DFT results

compound & symmetry & system & theory & remark & result \\
\hline
substrate-free ZrO$_2$ film with a thickness of 8 cation layers, cut parallel to the (011) plane of the polar Pca21 crystal & - & slab at +1.5% equibiaxial strain, polar axis along [001], coverage of 1 OH⁻ (positive face) and 1 H⁺ (negative face) per 39 Å² & r2SCAN+rVV10 & not checked against measurements & deviation of the cation interplanar spacing d_1,2 from its bulk value (planes indexed from the surface with positive polarization charge) -23.5 %; deviation of the cation interplanar spacing d_2,3 from its bulk value (planes indexed from the surface with positive polarization charge) 11.9 %; deviation of the cation interplanar spacing d_3,4 from its bulk value (planes indexed from the surface with positive polarization charge) -4.0 %; deviation of the cation interplanar spacing d_4,5 from its bulk value (planes indexed from the surface with positive polarization charge) 3.5 %; deviation of the cation interplanar spacing d_5,6 from its bulk value (planes indexed from the surface with positive polarization charge) -3.4 %; deviation of the cation interplanar spacing d_6,7 from its bulk value (planes indexed from the surface with positive polarization charge) 6.0 % \\
first saddle point along the Si–O bond-breaking path for Si(OSiH$_3$)$_2$F-OSiH$_3$ (SiO$_2$ cluster model) + HF + H$_3$O⁺ in water & - & 3 further explicit waters, etchant at 1 mol/L, its parts already together, associative path; at this point: Si-F forms and H transfer & ωB97M-V/SMD//B3LYP-D4 & - & Si-O Wiberg bond order (bond to the leaving group) 0.75; partial charge on the central Si from IAO population analysis 1.95 e; IAO atomic charge on the departing O atom -1.00 e; bond order (Wiberg) of the nascent Si–F bond 0.22 \\
gas-phase dissociation EtCOOH → CH3CH2CO2 + H & - & parent molecule: propionic acid & B2GP-PLYP-D3(BJ)//ωB97X-D3(BJ) & not checked against measurements & dissociation energy at 0 K 4.63 eV \\
one Ta atom on suspended single-layer 1H-MoSe$_2$ with one O substituting for Se on the upper side & - & deposited from above, final relaxed position, 81 atoms in the periodic sheet & HSE06+rVV10 on r2SCAN+rVV10 geometries & - & highest occupied molecular orbital (HOMO) energy with respect to the vacuum on the atom's side of the sheet -4.74 eV; E$_{LUMO}$ − E$_{vac}$ (atom side) -4.02 eV \\
zincblende CdS & F-43m & C$_\text{S}$ & HSE & a charge may not be stable & (1-/2-) thermodynamic transition level above the valence band edge 1.99 eV; (1-/2-) thermodynamic transition level below the conduction band edge 0.11 eV \\
amorphous oxide with a metal composition of In:Ga:Zn = 3:1:2 & - & 96 O atoms, undefected host, quenched structure no. 4 & LAK on r2SCAN geometries & such values missed their lab check; a learned potential made the glass & overall mean magnitude of the ¹⁷O NMR quadrupolar coupling C_Q 3.11 MHz; ¹⁷O QCC C_Q (mean magnitude over the 34 oxygen atoms coordinated to 3 metal centers) 4.29 MHz; ¹⁷O QCC C_Q (mean magnitude over the 61 oxygen atoms coordinated to 4 metal centers) 2.48 MHz \\
deprotonation of aqueous [In(C$_2$H$_3$N$_3$)(H$_2$O)$_5$]³⁺ to give [In(C$_2$H$_3$N$_3$)(OH)(H$_2$O)$_4$]²⁺ and H⁺ & - & ligand, in any protonation state: 1,2,4-triazole & PBE0-D3(BJ)/SMD//B3LYP-D4 with 12 explicit outer waters & the same calculation in ωB97M-V/SMD missed its lab check; the method's mean absolute error on like measurements is 2.2 log units; a structure keeps a stray imaginary mode & acid ionization constant (pK_a) at 25 °C 3.7 \\
α-cristobalite SiO2(101) with 4.9 single silanols per nm² & - & etch step (*O)SiF3 + H2S(g) → *OH + SiF3(SH)(g) (H2S breaking the last Si-O back bond; once the site has reacted with 2 HF), 1.63 nm² cell & HSE06-D3(BJ)//r2SCAN+rVV10 with a CCSD(T) cluster correction & r2SCAN+rVV10 missed its lab check on barriers & reaction barrier measured from the adsorbed initial state 2.22 eV; barrier height relative to the separated reactants 1.74 eV; backward barrier from the surface-bound products 1.36 eV \\
Mg_Rh substitutional defect 0.5 Å beneath the Si-terminated MnP-type RhSi(011) surface & - & cell edges b₀ < a₀ < c₀, Mg sits off the site in the optimized structure & r2SCAN+rVV10 on rescaled rev-vdW-DF2 geometries & the same calculation in rev-vdW-DF2 missed its lab check on pure metals & E$_{sub}$ (Mg replacing Rh, solid Mg and Rh as references) 1.23 eV; solute segregation energy (zero at the corresponding site 3.3 Å deep, negative where this site is more stable) -0.62 eV \\
chlorinated m-HfO$_2$(-111), Cl areal density 9.2 × 10¹⁴ cm⁻² & - & reaction Hf(OCH3)3* + Cl* → Hf vacancy + HfCl(OCH3)3(g) at a top Hf atom (originally bonded to 4 O and 3 Cl), A = 1.31 nm² per surface cell & RPBE//r2SCAN+rVV10 & not checked against measurements; includes the strain of a crowded layer; may include a rearrangement of the surface & desorption energy of the volatile etch product 0.22 eV \\
Ag solute at the Cu(111)∥BLG coincidence-lattice interface & - & area per solute 0.66 nm², commensurate at 12:13 surface cells, twist angle of 16.1°, in-plane strains of -1.5% and -1.5% in the graphene & RPBE+D4 & not checked against measurements; an idealized interface, with no sites tried inside the graphene & segregation energy at the preferred site with respect to the substitutional position in bulk Cu (negative = exothermic) -0.65 eV \\
a Ga dangling bond (backed by three N) near the interface of SiO2 on the polar faces of Al0.25Ga0.75N & - & 0.6 Å into the Al0.25Ga0.75N from interface 1, the metal face, (0001), of Al0.25Ga0.75N against SiO2, total charge 0, reaction: Ga• + H2O → Ga-OH + H & HSE & one path at one site in one model; the released atom ends up bonded, not free; an end point may not be fully relaxed; may include a change elsewhere in the stack; the end is hardly a minimum; the products have a lower arrangement; not checked against measurements & ΔE$_{FS}$ vs. DB⁰ + H$_2$O(g) 0.48 eV \\
gaseous TiCp(NH2)2⁺ & - & singlet, cation of: diamido(cyclopentadienyl)titanium & ωB97X-D3(BJ) & - & min. Ti-C distance (centre to ligand) 2.296 angstrom; maximum centre-to-ligand Ti–C distance 2.322 angstrom; distance from central Ti to ligand N 1.849 angstrom; Cp–Ti–N bond angle 120 deg; angle between two Ti–N bonds 117 deg \\
TiN(100) (clean surface) & - & reaction [C4H4N]* + Ru(tmm)(CO)3 → [C4H4N]Ru(tmm)(CO)2* + CO (Ru(tmm)(CO)3 = tricarbonyl(trimethylenemethane)ruthenium) at a full inhibitor layer of pyrrole (bound by pyrrole → C4H4N* + ½ H2; 3.9 per nm²), slab cell with a surface area of 1.78 nm² & r2SCAN+rVV10 & not checked against measurements; a higher saddle may lie on the way; from a constrained structure, not a true saddle & TS energy relative to separated reactants 1.51 eV; energy barrier with respect to the adsorbed state 2.55 eV \\
the gas-phase dissociation HfCl4(NH3)⁻ → HfCl3(NH3)⁻ + Cl & - & - & ωB97M-V//ωB97X-D3(BJ) & not checked against measurements & reaction energy for dissociation at 0 K 5.02 eV \\
the gas-phase reaction Al(N(CH3)2)2Cp → Al(N(CH3)2)2 + Cp & - & - & a collision-limit estimate on ωB97M-V//PBE0-D3(BJ) with Lindemann falloff & not checked against measurements & upper-limit log10 k (k in s⁻¹) at 300 °C with 100 Pa of N$_2$ as bath gas -10.3 \\
gas-phase dissociative electron attachment e⁻ + n-Si4H10 → SiH3SiHSiH2SiH3⁻ + H & - & parent molecule: tetrasilane & PBE0-D3(BJ)//ωB97X-D3(BJ) & not checked against measurements & thermochemical reaction threshold ΔE(0 K) 1.25 eV \\
rutile GeO2 & P42/mnm & F on O's site next to a vacancy of Ge, in its lowest form at each charge & HSE & not checked against measurements & lowest of the three principal elastic dipole components, charge -3, Fermi level pinned to the VBM (positive = lattice dilation) 5.7 eV; middle eigenvalue of the elastic dipole tensor, charge state -3, E$_F$ at the valence band maximum (positive for lattice expansion) 13.8 eV; highest principal component of the elastic dipole tensor, P$_{max}$ (charge state -3, Fermi level at the valence band maximum, positive for expansion of the host) 14.1 eV \\
CuAu-I ordered In$_{0.5}$Ga$_{0.5}$As & P-4m2 & Sb$_\text{Ga}$, In and Ga in alternate (001) planes (the real alloy is mostly random), charge +2, atom: In with 4 As at 2.61 to 2.67 Å, 4.2 Å from the defect & PBEsol ΔSCF on r2SCAN geometries & such values missed their lab check, which had only other elements; one k-point can split like atoms by about 0.3 eV & change in indium 3d binding energy from its perfect-crystal value 0.44 eV \\
silver in place of an titanium atom in amorphous Ti$_{42}$C$_{17}$N$_{41}$ & - & average over sites & r²SCAN & not checked against measurements; a learned potential made the glass & substitutional formation energy referenced to bulk Ag and bulk Ti 4.86 eV \\
amorphous TiO$_2$ surface bearing 4.1 OH groups per nm² & - & reaction O-H* + Ru(EtCp)2 → O-Ru(EtCp)* + EtCpH (Ru(EtCp)2 = bis(ethylcyclopentadienyl)ruthenium) at a full inhibitor layer of bis(dimethylamino)dimethylsilane (bound by SiMe2(NMe2)2 + H* → SiC4H12N* + C2H7N; 2.0 per nm²), less one molecule per cell,, cell footprint 1.46 nm², gas pressure set to 10 Pa & transition-state theory on optB88-vdW//r2SCAN+rVV10 & not checked against measurements; from a constrained structure, not a true saddle; one patch of a glass that a learned potential made; with estimated vibrations & Arrhenius activation energy for reaction from the adsorbed state (250 °C) 1.17 eV; log10 of the rate constant from the adsorbed state in s⁻¹ at 250 °C 1.5; log k$_b$ (base 10, backward reaction, s⁻¹) at 250 °C 10.7; log10 of the reactive uptake coefficient at 250 °C -12.9 \\
N on O's site in a stack of amorphous ZrO2 between TiN(001) electrodes with 5.2 more O per nm² & - & 9.7 Å from the electrode's outer plane at interface 2, in the amorphous ZrO2, at a site bonded to 4 Zr, 8.6×10¹³ per cm² & HSE & one site in one model; the defect moves or rebonds away from this site; not checked against measurements & formation energy with E$_F$ at the electrode Fermi level, relative to N$_2$ and O$_2$ molecules 3.95 eV \\
otherwise H-covered Si(001)-2×1 & - & band of the antisymmetric Si-H stretch of SiH3 bonded to Si (one mode per cell) at the reacting site after the step Si2H6(g) → SiH3* + SiH3* (at neighbouring atoms of two dimers in one row (bare Si and bare Ge)), 2.4 nm² cell & GGA-PBEsol & the product may have lower forms & average length of the stretching bonds 1.499 angstrom \\
low-density a-InGaZnO$_4$ (ρ = 5.53 g/cm³) & - & In atom (neighbours O at 2.08, 2.15, 2.25 and 2.30 Å; nearest metal Zn at 2.91 Å; 3.59 Å from the defect) with the most spin in its sphere at an O vacancy holding one H (charge 0; as H on metal; the missing O was bonded to 2 In and 1 Ga; nearest metals Ga at 1.7 Å, In at 2.6 Å, Ga at 2.9 Å, Zn at 3.2 Å and Ga at 3.5 Å) & HSE06 on r2SCAN geometries & a learned potential made the glass; it may ionize in a larger cell; this form is never the stable one in HSE06 & atomic s spin population ρ$_s$ in the PAW sphere 0.184 electrons; α minus β p-electron population in the atom's PAW sphere 0.049 electrons; d-projected spin population within the atomic PAW sphere 0.000 electrons \\
Si(001)-2×1 surface with a single subsurface Ge atom beneath the reactive site, otherwise clean & - & reaction SiH3* → SiH2* + H* (decomposition of an adsorbed fragment; the group's H moves to a surface Si atom that is three or more bonds from its site, and its Si atom bonds to a surface Si atom that is bonded to its site) at the two atoms of one dimer (Si-SiH3 and Si-H), lateral cell area of 2.36 nm² & transition-state theory on rev-vdW-DF2//r2SCAN+rVV10 & r2SCAN+rVV10 missed its lab check on barriers; a bare dimer is flat rather than buckled in some state; a spin crossing wasn't calculated; a structure isn't fully relaxed & log10 of the rate constant in s⁻¹ at 400 °C 4.9; log10 of the rate constant in s⁻¹ at 600 °C 6.6; log10 of the rate constant in s⁻¹ at 800 °C 7.7; log10 of the rate constant in s⁻¹ at 1000 °C 8.5 \\
Al & Fm-3m & freestanding 1.15 nm (111) film, 5 atomic layers thick, top surface covered by an ordered nitrogen overlayer at 7.3 atoms nm⁻² & r²SCAN & this method missed its lab check on elements' work functions & work function Φ averaged over both faces 3.74 eV \\
amorphous InZnO_x (In/Zn = 2/1) & - & O atom (bonded to 2 In and 1 Zn; 3.71 Å from the defect) at an O vacancy (charge +2; the missing O was bonded to 3 In; nearest metals In at 2.1 Å, In at 2.6 Å, In at 3.4 Å, In at 3.5 Å and In at 3.5 Å) & r²SCAN & not checked against measurements; a learned potential made the glass; without the cell's charged background, about 0.2 eV higher per unit of positive charge; with the core hole its sign may differ & initial-state ΔBE(O 1s) vs. the O mean in the defect-free film -0.18 eV; initial-state ΔBE(O 1s) vs. the same atom without the defect -0.08 eV \\
2H-MoS$_2$ & P6$_3$/mmc & H$_\text{i}$–C$_\text{S}$, 2H polytype, at the measured lattice, charge -1, C3v symmetry, local vibrational mode: the 3rd highest of 5 & r²SCAN & - & H→D isotope shift of the defect's harmonic vibrational frequency -22.0 cm⁻¹; H/D wavenumber ratio in the harmonic approximation on deuteration of the defect 1.036; ¹²C→¹³C isotope shift of the harmonic frequency for the defect's C atom -20.4 cm⁻¹ \\
gas-phase EI fragmentation pathway Hf(O)H$_2$ + e⁻ → Hf(O)H + H⁺ + 2e⁻ & - & - & PBE0-D3(BJ)//ωB97X-D3(BJ) & not checked against measurements & thermochemical reaction threshold ΔE(0 K) 16.50 eV \\
gaseous TiCpF & - & name: (cyclopentadienyl)fluorotitanium & PBE0-D3(BJ)//ωB97X-D3(BJ) & not checked against measurements; a ground state's spin is unsure & adiabatic electron affinity E$_{ea}$ 0.49 eV; anion vertical electron detachment energy (VEDE) 0.50 eV \\
gas-phase reaction Zr(NHiPr)(NMe2)3 → Zr(NMe2)3 + NHiPr & - & - & a collision-limit estimate on r2SCAN-D4//PBE0-D3(BJ) & not checked against measurements & log10 k$_∞$ (s⁻¹), upper bound, 200 °C -20.9; log10 k$_∞$ (s⁻¹), upper bound, 300 °C -13.7; log10 k$_∞$ (s⁻¹), upper bound, 400 °C -8.7 \\
N at the coincidence interface of Ru(0001) with N-terminated TiN(111) & - & interfacial solute density of one atom per 1.01 nm², 16:13 surface cells in coincidence at 13.9°, TiN side strained by 0.3% and 0.3% & RPBE & not checked against measurements; an idealized interface, with no sites tried inside the TiN & min E$_{seg}$ vs. interstitial solute in bulk Ru (E$_{seg}$ < 0: segregation favored) -0.71 eV \\